Calculated properties

1. BCl3 adsorption on GaN(0001) covered by NH2 on 0.75 and NH3 on 0.25 of the top Ga atoms, coverage 0.95 × 10¹⁴ cm⁻², molecular state: r2SCAN+rVV10 (remark: not checked against measurements; the slab has an unscreened polarization field) E_ads (negative for stable adsorption) -0.99 eV